## 1T-PtSe₂ (monolayer, free-standing), defect: Cr adatom
r2SCAN+rVV10 results
remark: the same atoms are lower as another defect; not checked against measurements
ΔH_f(q = 0) vs bcc Cr: 1.79 eV

## Nb_Te in free-standing monolayer 2H-MoTe₂
r2SCAN+rVV10 results
remark: not checked against measurements
E_form (neutral) w.r.t. bcc Nb and solid Te: 3.24 eV

## an adatom of Ni on free-standing monolayer GaTe
r2SCAN+rVV10 results
remark: the same atoms are lower as another defect; not checked against measurements
defect formation energy in the neutral charge state, with the Ni chemical potential set by fcc Ni: 1.88 eV

## Ni adatom adsorbed above the outer Se atomic plane of free-standing monolayer Janus 2H-MoSSe
HSE06 results
remark: a hybrid suits the metal reservoir poorly; not checked against measurements
defect formation energy in the neutral charge state, with the Ni chemical potential set by fcc Ni: 1.94 eV

## H-adatom-decorated Y_Mo in isolated 1L 2H-MoS₂
HSE06 results
remark: the same atoms are lower as another defect; not checked against measurements
formation energy when neutral (from hcp Y, H2 gas and bcc Mo): 1.43 eV

## Lu_W in free-standing monolayer 2H-WS₂
rev-vdW-DF2 results
remark: not checked against measurements
zero-charge defect formation energy, elemental metal reservoirs hcp Lu and bcc W: 0.67 eV

## extra Si atom at an interstitial site inside free-standing monolayer WSi₂N₄
HSE06 results
remark: the same atoms are lower as another defect; not checked against measurements
formation energy when neutral (from diamond-structure Si): 8.83 eV

## S on Sb's site in free-standing monolayer antimonene (buckled honeycomb)
HSE06 results
remark: not checked against measurements
formation energy of the neutral defect with α-S and solid Sb as references: 0.46 eV
E_f(q = 0) with μ_Sb from the pristine monolayer and other chemical potentials from the elements: 0.52 eV